First-principles data

According to HSE06+D3, V3NbO10 (space group Pm) has an enthalpy of mixing ΔH_mix from the P21/m end members V2O5 and Nb2O5 of 5.807 meV/atom.